DFT results

TASK run on O-vacancy defect near the interface of an amorphous ZrO₂ film on amorphous Al₂O₃, site in the amorphous Al₂O₃ film, 5.2 Å off interface 1, CN = 3 (Al) (remark: one site in one model; a metastable level in HSE06; a nearby site is lower; a lower state of another sort isn't counted; a lower structure may be missing; the same calculation in HSE06 missed its lab check) finished: E(+2/+1) − EV, with EV of amorphous ZrO₂ = 2.35 eV